Computed values

[Sn(HSO$_4$)(SO$_4$)(OH)(H$_2$O)$_3$] species in an aqueous medium, octahedral, singlet, ligand bound by 2 sulfuryl O, protonated at sulfuryl O; ligand, in any protonation state: sulfate
functional: B3LYP-D4/C-PCM with 12 explicit outer waters
mean Sn–O_sulfuryl distance: 2.098 Å
mean Sn–O(hydroxido) bond length: 1.998 Å
average Sn–OH₂ bond length: 2.100 Å
number of H-bonds donated to outer-shell waters: 5
number of hydrogen bonds donated to the solute by outer-shell water molecules: 6